| crystal | system | theory | remark | result |
|---|---|---|---|---|
| the reaction H2O* + I* → HI* + OH* on Mo(111) | - | harmonic transition-state theory on optB88-vdW//rev-vdW-DF2 | the same calculation in rev-vdW-DF2 missed its lab check on barriers | log10 of the forward rate constant in s⁻¹ at 200 °C, per site at unit coverages -2.2; log10 of the forward rate constant in s⁻¹ at 300 °C, per site at unit coverages 0.3; log10 of the forward rate constant in s⁻¹ at 400 °C, per site at unit coverages 2.1; log10 of the site-normalized backward rate constant in s⁻¹ at unit coverages, 300 °C 11.8 |
| an isolated pair of neutral Mg and Te atoms | lowest electronic state found, head-on collision, by centre-of-mass energy | scalar-relativistic MP2 | not checked against measurements | closest-approach distance at 1 eV 1.927 angstrom; closest-approach distance at 3 eV 1.814 angstrom; closest-approach distance at 10 eV 1.591 angstrom; closest-approach distance at 30 eV 1.313 angstrom; closest-approach distance at 100 eV 1.012 angstrom; closest-approach distance at 300 eV 0.778 angstrom |